Computed values

| formula | symmetry | system | functional | remark | magnetization M [Bohr magnetons per atom] |
|---|---|---|---|---|---|
| MnVCo6Ga4 | C2/m | - | GGA-PBEsol | - | 0.52 |
| CoNi2Cu | P4/mmm | - | optPBE-vdW | - | 0.68 |
| NaVCl3 | P6_3/mmc | - | HSE | not the ground state | 0.60 |
| LaBiRuAlO6 | R3 | - | GGA-PBEsol | - | 0.10 |
| Ir2Ni | P-3m1 | - | LDA | - | 0.00 |
| LiRuF6 | P312 | +1.2% biaxial strain in the (0001) plane | DD-RSH-CAM | - | 0.38 |
| Ba2CrNbO6 | Fm-3m | - | HISS | not the ground state | 0.30 |
| CoPt8 | I4/mmm | at 15 GPa | LDA (VWN) | - | 0.41 |
| VInBiF6 | P3 | - | LDA | - | 0.33 |
| CaLaCeZn | I4/mmm | - | GGA-PBEsol | - | 0.30 |
| Rb2V2Br5Cl | Amm2 | - | vdW-DF2 | not the ground state | 0.60 |
| TiSTe | P-6m2 | on the lattice of MoSTe | rVV10 | doubtful | 0.04 |
| La2CoNiO6 | R-3 | +3.6% shear strain between [11-20] and [1-100] | GGA-PBEsol | - | 0.21 |
| Ti2Nb3N5 | P-6m2 | - | LDA | - | 0.00 |
| LiNiBr4 | I-4 | - | GGA-PBEsol | not the ground state | 0.50 |
| Ti6WO12 | R-3 | - | r2SCAN+D3(BJ) | - | 0.32 |